trigonal ordered PtS0.4Se1.6 (P-3m1), point defect Se_i⁰, 45-site supercell, all Δμ = 0 relative to the elemental phases by r²SCAN+rVV10 (remark: doubtful: it includes the strain energy of another functional's geometry) => formation energy E_f 2.67 eV
tetragonal PdLi2H4 (101) (I4/mmm), 7.4 Å thick film by PBE => electron affinity χ 3.53 eV
zinc-blende ZnS (110), 9.5 Å thick film by PET-OMat-S (machine-learned potential) => specific surface energy 0.42 J/m^2
cubic Cr3Si (Pm-3n) by PBE => E_form -0.34 eV per atom; vs measured: formation enthalpy = -141.5 kJ/mol (298 K)
orthorhombic Al2InP3 (Imm2) by HSE06@PBE => calculated band gap 2.23 eV
rhombohedral Al2NP (R3m), point defect Ga_Al (4-fold site), 1 of 26 replaced by PBE => calculated ε(lowest unoccupied) − ε(highest occupied) 0.000 eV, calculated largest gap near EF 0.337 eV
tetragonal Ga3P2As (100) (I-4m2), 7.7 Å thick film by HSE06@PBE => calculated band gap 1.73 eV
monoclinic Zr2GeSi3N8 (Pm) by MACE-MPA-0 (machine-learned potential) => E_form -0.85 eV per atom
CrNaSe2, film, in (11-20) orientation,, approximately 8 Å thick, indexed in the ordered unit cell, with Cu on the outermost Na sites by PBEsol+U => largest on-site spin moment 3.598 μ_B
rock-salt CdS (110), 17.2 Å thick film by PBEsol => E_vac − EF 5.11 eV; vs measured: CdS (P63mc): work function = 5.01 eV
alpha-Ta (001), 10.0 Å thick film by PBE => calculated band gap 0.00 eV; vs measured: bulk Ta (Im-3m): band gap = 0 eV (a metal, no gap)
orthorhombic GaMoAs (Fmm2), point defect V_Mo⁰, (110) biaxial strain ε = +0.8%, 27-atom cell, relative to the pure elements by rev-vdW-DF2 (remark: doubtful: it includes the strain energy of another functional's geometry) => formation energy E_f 1.56 eV
hexagonal close-packed Al (10-10), 4.9 Å thick film by revPBE => specific surface energy 0.67 J/m^2; vs measured: Al (Fm-3m): mean surface energy = 0.98 J/m²
orthorhombic ordered NbAs0.5P0.5 (100) (Imm2), 10.1 Å thick film by PBEsol => E_vac − EF 4.63 eV
orthorhombic NiTiSi (100) (Pnma), 12.2 Å thick film by r²SCAN (remark: doubtful: it includes the strain energy of another functional's geometry) => specific surface energy 2.85 J/m^2
rhombohedral Fe2O3 (0001) (R-3c), 8.9 Å thick film by PBE => magnetic moment 1.17 μB/atom